First-principles data

With r²SCAN, we obtain for Co_Al at the Σ3 (112)[1-10] STGB in CsCl-type NiAl (energetically preferred site, 0.80 nm² of boundary area per solute atom) (remark: may not be fully relaxed) a minimum Co-Al distance from the solute of 2.42 Å, a minimum Co-Ni distance from the solute of 2.47 Å, a Bader charge of the Co solute of -0.17 e, a Hirshfeld magnetic moment of the Co solute of 1.86 μB and a Voronoi volume VV of solute Co of 12.1 Å³.